r2SCAN predicts that hafnium replacing zirconium (next to 4 Mg and 8 Zr) in ZnZr$_4$Mg (P4/mmm, #123) (1 in 16) (remark: doubtful: it relaxed to a cell whose proportions differ from the given one's by over 8%) has a substitution energy of 0.1 eV.
r2SCAN+rVV10 predicts that the (100) AlCoLa surface (Pbcm, #57) (11.1 Å film) has a work function of 2.3 eV.
r2SCAN gives phosphorus replacing oxygen (5-fold site) in BaO$_3$ (Aea2, #41) (8.33% P) a net spin moment of the cell of 1 μB and a largest spin moment on one atom of 0.116 μB.
r2SCAN gives a neutral phosphorus antisite on the magnesium site in IrMgP (Pnma, #62) (24-atom cell, from the pure elements) a formation energy of 2.4 eV.
PET-OMat-S (machine-learned potential) gives lanthanum replacing scandium (next to 6 C) in Al$_2$ScCNO (R-3m, #166) (1 in 6) a substitution energy of 3.1 eV.
PBEsol predicts that the (10-10) In$_3$PAs$_2$ surface (P-3m1, #164) (10.2 Å film) has a surface energy of 0.8 J/m².
vdW-DF-cx predicts that arsenic replacing sulfur in a sheet of VCu$_2$S$_4$ (1 in 16) has a density of states within about 0.4 eV of the Fermi level of 0.373 states/eV per atom.
HSE06 gives nickel replacing iridium in AuIrTi (C2/m, #12) (1 in 12) (remark: doubtful: the cell isn't fully relaxed) a density of states within about 0.4 eV of the Fermi level of 0.354 states/eV per atom.
PBEsol gives CoZr$_2$ (I4/mcm, #140) a density of states within about 0.4 eV of the Fermi level of 1.170 states/eV per atom, a shear modulus (Hill average) of 26.75 GPa, a Young's modulus (Hill average) of 74.78 GPa, an elastic constant C11 of 177.7 GPa, an elastic constant C12 of 154.4 GPa and an elastic constant C13 of 80.25 GPa.
HSE06 predicts that a neutral titanium antisite on the magnesium site (site 1 of 2) in TiTa$_3$Mg$_4$N$_8$ (R-3m, #166) (32-atom cell) has a density of states within about 0.4 eV of the Fermi level of 0.231 states/eV per atom.
r2SCAN gives a neutral zinc antisite on the mercury site in ZnHgS$_2$ (R3m, #160) (28-atom cell, from the pure elements) a formation energy of -1.7 eV.
PBEsol+DMFT predicts that Mn$_3$Cs$_2$Te$_4$ (Ibam, #72) (remark: not the ground state) has a largest lasting moment of a d shell in the paramagnet of 4.810 μB and a largest instantaneous moment of a d shell of 4.830 μB.